DFT results

Formula & Case & Method & Remark & Isotropic part of the zinc-67 hyperfine coupling [MHz] & ⁶⁷Zn anisotropic hyperfine constant b (A∥ = a + 2b) [MHz] \\
\hline
ZnO (zinc oxide) & $\mathrm{Na_{Zn}}$–$\mathrm{Ag_{Zn}}$ complex, charge -1, spin 1/2, about Cs symmetry, nucleus: Zn with 4 O at 1.92 to 1.97 Å, 3.27 Å from the atom with the most spin, mean of 2 alike & r2SCAN on HSE06 geometries & sensitive to the k-mesh; the isotropic part lacks core polarization & -7.64 & -0.96 \\
corundum (aluminum oxide) & $\mathrm{Zr_{Al}}$–$\mathrm{Zn_{Al}}$ complex, charge +1, spin 1/2, about C1 symmetry, nucleus: Zn with 5 O at 1.88 to 2.23 Å, part of the defect, 2.41 Å from the atom with the most spin & r2SCAN on HSE06 geometries & the isotropic part lacks core polarization & -18.6 & 5.14 \\
AlN (aluminum nitride) & $\mathrm{Zn_{Al}}$–$\mathrm{Ga_{Al}}$ complex, charge +1, spin 1, about Cs symmetry, nucleus: Zn with 4 N at 1.92 to 2.15 Å, part of the defect, 2.15 Å from the atom with the most spin & r2SCAN on HSE06 geometries & the isotropic part lacks core polarization & -49.5 & -1.65 \\
rutile tin dioxide & $\mathrm{Zn_{Sn}}$ defect, charge +1, spin 3/2, about Cs symmetry, nucleus: Zn with 3 O at 1.94 to 1.95 Å, part of the defect, 2.36 Å from the atom with the most spin & HSE & a lower, rearranged state exists; the isotropic part lacks core polarization & -5.21 & 0.26 \\